Simulation summary

compound, space group, theory, computed min. direct gap [eV], measured
copper gallium selenide (CuGaSe2), "Ibam, #72", mTASK, 2.093, "CuGaSe2 (chalcopyrite, I-42d): band gap = 1.68 eV"